Calculated properties

HSE06 predicts that the (010) face of α-Mg2V2O7 in P2_1/c, #14 (terminated by O (out of MgO5), with V, O, MgO4 (out of MgO5) and Mg beneath, from the bulk band edges) has an electron affinity of 4.57 eV. r2SCAN gives a neutral Ca vacancy in Ca9In3O2 in C2/m (site 4i at 0.33 0 0.32, Ca-rich) a unrelaxed formation energy of 1.87 eV and a change of net moment of -0.8 μB. HSE06 predicts that the (101) face of stannite Cu2FeSnS4 (terminated by a half layer of Sn, with S beneath, from the bulk band edges) has an electron affinity of 4.51 eV. r2SCAN+rVV10 gives the (110) face of Rb2CuBr2Cl2 in Cmce, #64 (Cl-terminated, with Br beneath) a surface energy of 0.28 J/m².